rhombohedral Nb₂Rh₃In₂ in R-3m, No. 166 by r2SCAN meta-GGA => minimum Nb–Rh interatomic distance 2.60 angstrom, minimum Rh–In interatomic distance 2.85 angstrom
GaZr5S8 in C2/m by r2SCAN meta-GGA => minimum Zr–S interatomic distance 2.55 angstrom, minimum Ga–S interatomic distance 3.49 angstrom
monoclinic Cs₂NbF₇ in C2/c, No. 15 by r2SCAN meta-GGA => minimum Nb–F interatomic distance 1.94 angstrom, minimum Cs–F interatomic distance 2.92 angstrom
Tl3YAc2Te6 in C2/m by r²SCAN+rVV10 => minimum Y–Te interatomic distance 3.12 angstrom, minimum Ac–Te interatomic distance 3.31 angstrom, minimum Tl–Te interatomic distance 3.43 angstrom